Simulation summary

gas-phase reaction Hf(OMe)4 + HF → HfF(OMe)3 + MeOH by transition-state theory on PBE0-D3(BJ) (remark: not checked against measurements; the reactants first form a complex; the barrier from the reactants' complex may be much higher) => log10 of the reaction frequency per molecule (s⁻¹) in 100 Pa of co-reactant at 400 °C 6.5
gas-phase reaction Ga(OMe)3 + NH3 → Ga(NH2)(OMe)2 + MeOH by transition-state theory on PBE0-D3(BJ) (remark: not checked against measurements; the saddle lies below the separated products; the reactants first form a complex; the barrier from the reactants' complex may be much higher) => log10 of the reaction frequency per molecule (s⁻¹) in 100 Pa of co-reactant at 200 °C 5.7, log10 of the reaction frequency per molecule (s⁻¹) in 100 Pa of co-reactant at 300 °C 5.2, log10 of the reaction frequency per molecule (s⁻¹) in 100 Pa of co-reactant at 400 °C 4.8
gas-phase reaction NiI2 + SiH4 → NiHI + SiH3I by transition-state theory on PBE0-D3(BJ) (remark: not checked against measurements; the saddle lies below the separated products; oxidative addition wasn't searched) => log10 of the reaction frequency per molecule (s⁻¹) in 100 Pa of co-reactant at 200 °C -2.1, log10 of the reaction frequency per molecule (s⁻¹) in 100 Pa of co-reactant at 300 °C -0.9, log10 of the reaction frequency per molecule (s⁻¹) in 100 Pa of co-reactant at 400 °C -0.1
gas-phase reaction Sn(Me-amd)2 + H2O → Sn(OH)(Me-amd) + HMe-amd, Me-amd: N,N'-dimethylacetamidinato by transition-state theory on ωB97M(2)//PBE0-D3(BJ) (remark: not checked against measurements; the saddle lies below the separated products; the reactants first form a complex; the barrier from the reactants' complex may be much higher) => log10 of the reaction frequency per molecule (s⁻¹) in 100 Pa of co-reactant at 200 °C 3.1, log10 of the reaction frequency per molecule (s⁻¹) in 100 Pa of co-reactant at 300 °C 2.8, log10 of the reaction frequency per molecule (s⁻¹) in 100 Pa of co-reactant at 400 °C 2.7
gas-phase reaction SiH3(NsBu2) + NH3 → SiH2(NH2)(NsBu2) + H2 by transition-state theory on PBE0-D3(BJ) (remark: not checked against measurements; the barrier from the reactants' complex may be much higher) => log10 of the reaction frequency per molecule (s⁻¹) in 100 Pa of co-reactant at 200 °C -13.7, log10 of the reaction frequency per molecule (s⁻¹) in 100 Pa of co-reactant at 300 °C -11.0, log10 of the reaction frequency per molecule (s⁻¹) in 100 Pa of co-reactant at 400 °C -9.1
gas-phase reaction TiCp(OMe)3 + HF → TiF(OMe)3 + CpH by transition-state theory on CCSD(T)//PBE0-D3(BJ) (remark: not checked against measurements; the barrier from the reactants' complex may be much higher) => log10 of the reaction frequency per molecule (s⁻¹) in 100 Pa of co-reactant at 200 °C -4.3, log10 of the reaction frequency per molecule (s⁻¹) in 100 Pa of co-reactant at 300 °C -3.1, log10 of the reaction frequency per molecule (s⁻¹) in 100 Pa of co-reactant at 400 °C -2.2
gas-phase reaction VEt4 + NH3 → VEt3(NH2) + C2H6 by transition-state theory on ωB97M-V//PBE0-D3(BJ) (remark: not checked against measurements; the barrier from the reactants' complex may be much higher) => log10 of the reaction frequency per molecule (s⁻¹) in 100 Pa of co-reactant at 200 °C -6.8, log10 of the reaction frequency per molecule (s⁻¹) in 100 Pa of co-reactant at 300 °C -5.2, log10 of the reaction frequency per molecule (s⁻¹) in 100 Pa of co-reactant at 400 °C -4.1
gas-phase reaction Si(NEt2)4 + H2O → Si(NEt2)3(OH) + HNEt2 by transition-state theory on ωB97M(2)//PBE0-D3(BJ) (remark: not checked against measurements; the barrier from the reactants' complex may be much higher) => log10 of the reaction frequency per molecule (s⁻¹) in 100 Pa of co-reactant at 200 °C -11.4, log10 of the reaction frequency per molecule (s⁻¹) in 100 Pa of co-reactant at 300 °C -9.1, log10 of the reaction frequency per molecule (s⁻¹) in 100 Pa of co-reactant at 400 °C -7.5
gas-phase reaction Ti(OMe)4 + H2S → Ti(OMe)3(SH) + MeOH by transition-state theory on ωB97M(2)//PBE0-D3(BJ) (remark: not checked against measurements; the saddle lies below the separated products; the barrier from the reactants' complex may be much higher) => log10 of the reaction frequency per molecule (s⁻¹) in 100 Pa of co-reactant at 200 °C -1.4, log10 of the reaction frequency per molecule (s⁻¹) in 100 Pa of co-reactant at 300 °C -0.7, log10 of the reaction frequency per molecule (s⁻¹) in 100 Pa of co-reactant at 400 °C -0.2
gas-phase reaction CoCp(chd) + H2 → CoH(chd) + CpH, chd: 1,3-cyclohexadiene by transition-state theory on ωB97M(2)//PBE0-D3(BJ) (remark: not checked against measurements; the saddle lies below the separated products; far from the other functionals; the products need a change of spin; oxidative addition wasn't searched) => log10 of the reaction frequency per molecule (s⁻¹) in 100 Pa of co-reactant at 200 °C -32.5, log10 of the reaction frequency per molecule (s⁻¹) in 100 Pa of co-reactant at 300 °C -25.0, log10 of the reaction frequency per molecule (s⁻¹) in 100 Pa of co-reactant at 400 °C -19.7
gas-phase reaction Mn(MeCp)(CO)3 + H2O → Mn(OH)(CO)3 + MeCpH by transition-state theory on ωB97M(2)//PBE0-D3(BJ) (remark: not checked against measurements; the saddle lies below the separated products; far from the other functionals; the barrier from the reactants' complex may be much higher) => log10 of the reaction frequency per molecule (s⁻¹) in 100 Pa of co-reactant at 200 °C -24.9, log10 of the reaction frequency per molecule (s⁻¹) in 100 Pa of co-reactant at 300 °C -20.1, log10 of the reaction frequency per molecule (s⁻¹) in 100 Pa of co-reactant at 400 °C -16.7
gas-phase reaction SiMe(NMe2)3 + H2O → Si(NMe2)3(OH) + CH4 by transition-state theory on r²SCAN-D4//PBE0-D3(BJ) (remark: not checked against measurements; the barrier from the reactants' complex may be much higher) => log10 of the reaction frequency per molecule (s⁻¹) in 100 Pa of co-reactant at 200 °C -18.9, log10 of the reaction frequency per molecule (s⁻¹) in 100 Pa of co-reactant at 300 °C -15.3, log10 of the reaction frequency per molecule (s⁻¹) in 100 Pa of co-reactant at 400 °C -12.8